{"formula": "amorphous InGaZnO4 (cooled at 3 K/ps)", "case": "O atom (neighbours Zn at 1.95 Å (which has 4 O), Zn at 1.96 Å (4 O), In at 2.07 Å (4 O); 2.32 Å from the defect) at an O vacancy (charge +1; the missing O was bonded to 1 In, 1 Ga and 2 Zn; nearest metals Ga at 1.8 Å, Zn at 1.9 Å, In at 2.5 Å, Zn at 2.8 Å and Ga at 3.6 Å)", "xc": "LAK on r²SCAN geometries", "remark": "a learned potential made the glass; it may ionize in a larger cell; this form is never the stable one in HSE06", "integrated s spin density within the atom's PAW sphere [electrons]": 0.009, "atomic p spin population (PAW sphere) [electrons]": 0.067}